Calculated properties

r²SCAN predicts that KCaBi [F-43m, no. 216] has an average volume per atom of 37.6 Å³ per atom.

r2SCAN+U gives Tl<sub>2</sub>CoPdF<sub>6</sub> [P4/mmm, no. 123] an average volume per atom of 15.1 Å³ per atom.